Simulation summary

crystal & symmetry & theory & formation energy per atom [eV/atom] \\
\hline
Ag$_5$ZnGa$_2$ & Pbam, No. 55 & DFT-r2SCAN & 0.02 \\
GaPO$_4$·H$_2$O & C2/c, No. 15 & DFT-r2SCAN & -1.91 \\
Hf3Mo2Zn & Cmmm & DFT-r2SCAN & -0.10 \\
Na$_2$Be$_2$Si$_3$O$_9$ & Pnma, No. 62 & DFT-r2SCAN & -2.86 \\
LaNi$_4$Ga$_6$ & P$\bar{6}$m2, No. 187 & DFT-r2SCAN & -0.48 \\
C$_{15}$H$_{14}$InNOS & P$\bar{1}$, No. 2 & r2SCAN+rVV10 & -0.07 \\
AuSbAs2 & C2/m & DFT-r2SCAN & 0.00 \\
CsRbHfCl$_6$ & P$\bar{3}$1c, No. 163 & r2SCAN+rVV10 & -2.29 \\
HfPtGa$_2$ & Cmcm, No. 63 & DFT-r2SCAN & -0.77 \\
La$_2$Ni$_4$In$_5$ & Fmmm, No. 69 & DFT-r2SCAN & -0.31 \\
NbNi$_2$B$_2$ & Cmc2$_1$, No. 36 & DFT-r2SCAN & -0.54 \\
Pa$_5$CN$_4$ & Immm, No. 71 & DFT-r2SCAN & -1.56 \\
MnHf$_3$N$_4$ & I4/mmm, No. 139 & DFT-r2SCAN & -1.62 \\
KIn$_4$Br$_5$ & I4/m, No. 87 & r2SCAN+rVV10 & -0.93 \\
Ba$_3$CuIn$_2$ & C2/c, No. 15 & DFT-r2SCAN & -0.34 \\
KYGe2Br8 & P-1 & r2SCAN+rVV10 & -1.28 \\
Mg2InAl & I4/mmm & DFT-r2SCAN & -0.05 \\
Eu3Pt2 & R-3 & DFT-r2SCAN & -0.95 \\
CaNb$_2$N$_4$ & Cmcm, No. 63 & DFT-r2SCAN & -1.25 \\
K$_3$CeY$_2$Se$_6$ & C2/m, No. 12 & r2SCAN+rVV10 & -2.04 \\
Ca$_3$MgZn$_3$ & C2/m, No. 12 & DFT-r2SCAN & -0.22 \\
MgHfPd$_4$Zn$_2$ & P4/mmm, No. 123 & DFT-r2SCAN & -0.67 \\
Ce$_3$Al$_2$I$_2$ & C2/m, No. 12 & r2SCAN+rVV10 & -0.89 \\
ScZr$_4$N$_4$ & I4/m, No. 87 & DFT-r2SCAN & -1.78 \\
InGa$_4$Sn$_2$ & C2/c, No. 15 & DFT-r2SCAN & 0.09 \\
YPd$_2$Sn$_2$ & I4/mmm, No. 139 & DFT-r2SCAN & -0.69 \\
Cs$_2$PbGeCl$_6$ & Fm$\bar{3}$m, No. 225 & r2SCAN+rVV10 & -1.69 \\
NiRhZn & P$\bar{3}$m1, No. 164 & DFT-r2SCAN & -0.22 \\
MgPd$_2$Pt & Fm$\bar{3}$m, No. 225 & DFT-r2SCAN & -0.42 \\
CuCd$_2$NpO$_6$ & C2/m, No. 12 & DFT-r2SCAN & -1.87 \\
AcCO & C2/m, No. 12 & DFT-r2SCAN & -2.09 \\
Rb8AuI4Cl3 & R-3m & r2SCAN+rVV10 & -1.71 \\